r2SCAN+rVV10 gives the reaction N-[C2H6ClSi]* + MoO2Cl2 → N-MoOCl2(O[C2H6ClSi])* at a full inhibitor layer of dichlorodimethylsilane (bound by SiMe2Cl2 + H* → SiC2H6Cl* + HCl; 2.6 per nm²), less one molecule per cell, on amorphous Si$_3$N$_4$ with 4.3 NH$_2$ and 4.3 NH per 100 Å² of surface (simulation cell cross-section 1.16 nm²) (remark: one patch of a glass that a learned potential made; the slab has a lower form) a q$_{Bader}$ of the reacting N atom at the transition state of -2.06 e, a q$_{Bader}$ of the reacting Si atom at the transition state of 2.94 e, a q$_{Bader}$ of the reacting Mo atom at the transition state of 2.55 e and a q$_{Bader}$ of the reacting O atom at the transition state of -1.25 e.